At the r2SCAN meta-GGA level, CdZn2TeO6 [R3, No. 146] shows a formation enthalpy of -1.4 eV atom⁻¹.
At the r²SCAN, averaged at 300 K level, SrCaPb2S4 [P4mm, No. 99] shows an average hole effective mass of 0.32 m_e.
At the HSE06 hybrid DFT level, Sr2CdZnO4 [P2_1/m, No. 11] shows a calculated E_g^dir of 2.88 eV, a calculated density of 5.99 g cm⁻³ and a formation energy with respect to competing phases of 6 meV/atom.
According to an independent-particle absorption spectrum (r²SCAN, shifted to HSE06's gap), CaZnTi2O6 [P42mc] has an optical anisotropy Δn (589 nm) of 0.031, a refractive index at a wavelength of 589 nm of 2.38 and a calculated optical absorption edge minus bandgap of 0.34 eV.